First-principles data

Task: estimate the r²SCAN result for Ba₆RhPd₂Au [#146].
Answer: ħω_p 2.03 eV, square root of the mean-square Fermi velocity 3.42 ×10⁵ m/s, ρλ 44.7 ×10⁻¹⁶ Ω m², smallest principal plasma frequency 1.81 eV, maximum Drude plasma frequency 2.41 eV and best-axis ρλ 33.0 ×10⁻¹⁶ Ω m²

Task: estimate the r2SCAN shifted to the HSE06 gap result for KCON₅ [#14].
Answer: RI (long-wavelength limit) 2.00, ε_∞ 4.00, refractive index at 589 nm 2.52, long-wavelength Δn 0.937, optical birefringence at 589 nm 1.876 and direct absorption edge (α = 1 μm⁻¹) 2.41 eV